## Ti4C3Sb [C2/m, #12]
PET-MAD-S 1.6 (machine-learned potential) results
volume: 12.6 Å³/atom

## Sc2HfIn3 (110) [P4/mmm, #123], d_slab = 4.5 Å
HSE12s results
work function φ: 3.68 eV

## Sn3GeS4Se4, Cl-on-S substitution (Cl_{S}) (site 3 of 4) in a sheet, 1 out of 12
r2SCAN results
unit-cell edge length a: 3.719 Å
b lattice parameter: 12.79 Å
separation of the outermost nuclei along the surface normal: 3.337 Å
⟨d⟩ from the doped site to its 3 NNs: 2.790 Å
ΔA_atom/A_atom: 0.615 %

## Sr2IrAuIn4 [Amm2], neutral In vacancy (12-fold site), 32-atom cell, from the pure elements
r²SCAN+D3(BJ)+SOC results
remark: doubtful: it includes the strain energy of another functional's geometry
formation energy E_f: 1.99 eV

## Pb5Sn2Se7 [P-1, #2]
PBEsol results
theoretical occupied-unoccupied gap: 0.000 eV

## tungsten diarsenide [C2/m, #12], Y-on-W substitution (Y_{W}), 1 out of 12
SG4 results
density of states within about 0.4 eV of the Fermi energy: 0.407 states/eV per atom

## FeCo6Ga3 (010) [P2_1/m, #11], d_slab = 6.0 Å
vdW-DF-cx results
remark: doubtful: it includes the strain energy of another functional's geometry
surface energy σ: 2.26 J/m2

## V4GaGe [P4/mmm]
PBEsol results
remark: without LO-TO splitting
ω_max(Γ): 333 cm⁻¹

## CrCo7 [P-6m2], neutral Co vacancy (site 3 of 3), 24-atom cell, Co-rich
r2SCAN results
remark: doubtful
formation energy E_f: 3.00 eV

## Hf2TiN3 (100) [P2_1/m, #11], d_slab = 5.4 Å
HSE06 results
theoretical band gap E_g: 0.00 eV

## Mg2Sc3Ag [P4/mmm]
AM05 results
density of states within about 0.4 eV of the Fermi energy: 1.114 states/eV per atom

## Ni5ZnAl2 [Cmmm, #65]
r²SCAN+rVV10 results
density of states within about 0.4 eV of the Fermi energy: 0.422 states/eV per atom

## TlHF2 [C2/m, #12]
r2SCAN results
volume: 19.3 Å³/atom

## Mn3RuIn4Sn4 [P4, #75]
r2SCAN results
remark: doubtful: it includes the strain energy of another functional's geometry
formation energy: -0.04 eV per atom

## AgCd2AlSe4 [I-42m]
PET-MAD-S 1.6 (machine-learned potential) results
remark: without LO-TO splitting
ω_max(Γ): 342 cm⁻¹

## Sn2GeSe6 [C2/m, #12], freestanding sheet, 1L nanosheet
PET-OMAD-S (machine-learned potential) results
remark: doubtful: it includes the strain energy of another functional's geometry
formation energy: -0.26 eV per atom

## Cu2Cr3SbSe8 [R-3m, #166], neutral Cu vacancy (V_{Cu}), 28-atom supercell, referenced to the pure elements
r²SCAN+rVV10 results
remark: doubtful: it includes the strain energy of another functional's geometry
formation energy E_f: 0.85 eV

## BPSe4 [P222], As substituting for Se (site 1 of 2), 1 in 32
vdW-DF-C09 results
total magnetic moment per cell: 0.997 μB
largest atomic spin magnetic moment: 0.207 μB

## Ba5Au2Ga [Fmmm], Ag substituting for Au, 1 in 8
BEEF-vdW results
remark: doubtful: it includes the strain energy of another functional's geometry
substitution energy E_sub: 0.98 eV

## Ge8Si5C3 [Cm, #8], P-on-Si substitution (P_{Si}) (site 1 of 5), 1 out of 15
r2SCAN results
density of states within about 0.4 eV of the Fermi energy: 0.145 states/eV per atom

## ZnCdSn2O6 [R32]
PBEsol results
electron effective mass: 0.13 m_0

## KAuSe2 [P4/mbm], neutral Au vacancy, 32-atom cell, from the pure elements
PET-OMat-S (machine-learned potential) results
formation energy E_f: 1.23 eV

## MgCdS2 [Pmc21]
r²SCAN+D3(BJ)-ATM results
volume: 23.7 Å³/atom

## MgZn2Al2 (100) [I4/mmm, #139], d_slab = 11.6 Å
r2SCAN results
work function φ: 4.36 eV

## ThSe2Cl2 [C2/m, #12]
MGGAC results
remark: doubtful
hole eff. mass (directional harmonic avg.): 1.290 m_0

## Ca2IrPt3Al4 [C222, #21], Ga-on-Al substitution (Ga_{Al}) (site 1 of 3), 1 out of 12
SOGGA11 results
density of states within about 0.4 eV of the Fermi energy: 0.403 states/eV per atom

## Y6NiBr10 [P-1], (001) surface, 8.3 Å film
HISS results
remark: doubtful: it includes the strain energy of another functional's geometry
surface energy σ: 0.09 J/m2

## InGa4PAs4 [R3m], (11-20) surface, 4.0 Å film
r2SCAN results
CBM depth below vacuum: 3.60 eV

## Ni3Fe (11-20) [R-3m, #166], d_slab = 4.9 Å
PBEsol results
surface energy σ: 2.72 J/m2

## TaPt2Se3Te3 [Cm]
MACE-MPA-0 (machine-learned potential) results
shear modulus (VRH average): 13.78 GPa
Young's modulus (Voigt–Reuss–Hill average): 35.83 GPa
Hill-averaged Poisson ratio: 0.300
polycrystalline P-wave velocity: 2.424 km/s
transverse elastic wave velocity in the polycrystal: 1.296 km/s
θ_D^el: 144.1 K

## Rb2VF2Cl4 (110) [C2/m, #12], d_slab = 11.2 Å
HSE06 results
CBM depth below vacuum: 4.48 eV

## V3Rh2Pt (110) [P4/mmm, #123], d_slab = 5.7 Å
r2SCAN results
mean nearest-neighbour (NN) spacing: 2.574 Å
geometric slab thickness excluding atomic radii: 3.759 Å
minimum distance between any two atoms: 2.504 Å